Calculated properties

r2SCAN gives the monoclinic Zr2Nb2C3 (201) surface (#12) a surface energy of 2.4 J m⁻².
r2SCAN predicts that the tetragonal ordered In0.5Ga0.5N (102) surface (#122) has a surface energy of 1.7 J m⁻².
r2SCAN gives the hexagonal tantalum disilicide (0001) surface a surface energy of 2.5 J m⁻².
r2SCAN+rVV10 predicts that the beta-bismuth(I) iodide (001) surface (#12) has a surface energy of 0.1 J m⁻².
r2SCAN gives the cubic Nd3Cu3Bi4 (310) surface (#220) a surface energy of 0.9 J m⁻².
r2SCAN+rVV10 predicts that the monoclinic Cu2Al2Se3S (101) surface (#5) has a surface energy of 0.7 J m⁻².
r2SCAN predicts that the triclinic Ca4Ti4O11 (-112) surface (#1) has a surface energy of 1.1 J m⁻².
r2SCAN+rVV10 gives the (201) surface of AgSbTe (Pnma) (remark: perhaps lowered by a distortion) a surface energy of 0.3 J m⁻².
r2SCAN+rVV10 gives the triclinic CNS2F5 (1-10) surface (#2) a surface energy of 0.1 J m⁻².
r2SCAN gives the triclinic BaGa2SiSe6 (010) surface (#1) a surface energy of 0.3 J m⁻².
r2SCAN gives the orthorhombic Fe3Pt4Al (010) surface (#47) a surface energy of 2.1 J m⁻².
r2SCAN+rVV10 predicts that the orthorhombic BaCaSn (001) surface (#62) has a surface energy of 0.7 J m⁻².
r2SCAN gives the (212) surface of NaBH4 (Pnma) a surface energy of 0.2 J m⁻².
r2SCAN predicts that the monoclinic Ba2Mg3H10 (10-1) surface (#12) has a surface energy of 0.5 J m⁻².
r2SCAN+rVV10 predicts that the orthorhombic caesium tetrathiomolybdate (001) surface (#62) has a surface energy of 0.2 J m⁻².
r2SCAN+rVV10 predicts that the orthorhombic AgSbS (201) surface (#62) has a surface energy of 0.4 J m⁻².
r2SCAN gives the (10-11) surface of Ti3SiC2 (P63/mmc) a surface energy of 2.3 J m⁻².
r2SCAN gives the monoclinic AgPtO2 (10-2) surface (#10) (remark: may be polar) a surface energy of 1.0 J m⁻².
r2SCAN gives the (01-12) surface of Ga2Hf5N3 (R-3m) a surface energy of 1.7 J m⁻².
r2SCAN gives the tetragonal Sr3Ti2O6 (102) surface (#139) (remark: perhaps lowered by a distortion) a surface energy of 1.1 J m⁻².
r2SCAN gives the rhombohedral Cs3Au3As2 (0001) surface (#166) a surface energy of 0.2 J m⁻².
r2SCAN predicts that the monoclinic Cd2Si2SbP3 (001) surface (#5) has a surface energy of 0.7 J m⁻².
r2SCAN predicts that the full-Heusler Li2TlBi (111) surface has a surface energy of 0.3 J m⁻².
r2SCAN predicts that the tetragonal RuIn3 (101) surface (#136) (remark: may be polar) has a surface energy of 1.2 J m⁻².
r2SCAN+rVV10 gives the monoclinic BaSrSiS4 (001) surface (#11) a surface energy of 0.5 J m⁻².
r2SCAN gives the orthorhombic FeCo2B (210) surface (#62) a surface energy of 2.7 J m⁻².
r2SCAN gives the orthorhombic Sc4Pt7Si2 (100) surface (#55) a surface energy of 1.9 J m⁻².
r2SCAN gives the trigonal Mg3Se2S (01-12) surface (#164) a surface energy of 0.4 J m⁻².
r2SCAN+rVV10 gives the monoclinic GeI2Cl2 (11-2) surface (#15) (remark: perhaps lowered by a distortion) a surface energy of 0.1 J m⁻².
r2SCAN+rVV10 gives the (10-11) surface of RbTbO2 (R-3m) a surface energy of 1.0 J m⁻².
r2SCAN+rVV10 predicts that the monoclinic RbTl2GeS3 (110) surface (#12) has a surface energy of 0.3 J m⁻².
r2SCAN gives the (001) surface of Cu2CdGeTe3Se (Cm) (remark: may be polar) a surface energy of 0.8 J m⁻².